DFT results

Crystal  Symmetry  System  Method  Result
Na2SiO3  Cmc21  ε_biax = +2.4% in the (010) plane  PET-MAD-S 1.6 (machine-learned potential)  strain energy per atom 5.243 meV/atom; ⟨σ∥⟩ (tension positive) 2.668 GPa
SiNbN2  P3m1  -  DFT-PBE  calculated VBM–CBM gap 0.00 eV